Simulation summary

Q: What does r²SCAN+U give for Fe15O16 (space group P1)?
A: The magnetization M is 0.1 μB/atom.

Task: estimate the DFT-r2SCAN result for SrMg2P2 (space group P-3m1).
Answer: V/N 23 Å3/atom